FeGe2IrY [I-4m2]; DFT-r2SCAN; Y 4d partial density of states at the Fermi level per eV per Y atom: 0.58; Fe 3d partial density of states at the Fermi level per eV per Fe atom: 1.18; Ir 5d partial density of states at the Fermi level per eV per Ir atom: 0.51; Ge 4s partial density of states at the Fermi level per eV per Ge atom: 0.021; Ge 4p partial density of states at the Fermi level per eV per Ge atom: 0.18
Ge2Nb8PdSb4 [I-42m]; DFT-r2SCAN; Nb 4d partial density of states at the Fermi level per eV per Nb atom: 0.77; Pd 4d partial density of states at the Fermi level per eV per Pd atom: 0.22; Ge 4s partial density of states at the Fermi level per eV per Ge atom: 0.026; Ge 4p partial density of states at the Fermi level per eV per Ge atom: 0.12; Sb 5s partial density of states at the Fermi level per eV per Sb atom: 0.011; Sb 5p partial density of states at the Fermi level per eV per Sb atom: 0.12
CoGaV2 [P4/mmm]; DFT-r2SCAN; V 3d partial density of states at the Fermi level per eV per V atom: 1.19; Co 3d partial density of states at the Fermi level per eV per Co atom: 0.42; Ga 4s partial density of states at the Fermi level per eV per Ga atom: 0.011; Ga 4p partial density of states at the Fermi level per eV per Ga atom: 0.21
In3Rh2Sc2 [C2/m]; DFT-r2SCAN; Sc 3d partial density of states at the Fermi level per eV per Sc atom: 0.69; Rh 4d partial density of states at the Fermi level per eV per Rh atom: 0.26; In 5s partial density of states at the Fermi level per eV per In atom: 0.035; In 5p partial density of states at the Fermi level per eV per In atom: 0.31
C2SnTeTi4 [P-6m2]; DFT-r2SCAN; Ti 3d partial density of states at the Fermi level per eV per Ti atom: 0.77; Sn 5s partial density of states at the Fermi level per eV per Sn atom: 0.040; Sn 5p partial density of states at the Fermi level per eV per Sn atom: 0.28; C 2p partial density of states at the Fermi level per eV per C atom: 0.051; Te 5s partial density of states at the Fermi level per eV per Te atom: 0.016; Te 5p partial density of states at the Fermi level per eV per Te atom: 0.089
Al9BaCa2 [R-3m]; DFT-r2SCAN; Ba 5d partial density of states at the Fermi level per eV per Ba atom: 0.55; Ca 3d partial density of states at the Fermi level per eV per Ca atom: 0.37; Al 3p partial density of states at the Fermi level per eV per Al atom: 0.33
N2Sb3Sr9 [P-3m1]; r2SCAN+rVV10; Sr 4d partial density of states at the Fermi level per eV per Sr atom: 0.24; Sb 5s partial density of states at the Fermi level per eV per Sb atom: 0.008; Sb 5p partial density of states at the Fermi level per eV per Sb atom: 0.041; N 2p partial density of states at the Fermi level per eV per N atom: 0.007
La2In5Bi5 [C2/m]; r2SCAN+rVV10; La 5d partial density of states at the Fermi level per eV per La atom: 0.35; La 4f partial density of states at the Fermi level per eV per La atom: 0.12; In 5s partial density of states at the Fermi level per eV per In atom: 0.10; In 5p partial density of states at the Fermi level per eV per In atom: 0.22; Bi 6s partial density of states at the Fermi level per eV per Bi atom: 0.030; Bi 6p partial density of states at the Fermi level per eV per Bi atom: 0.41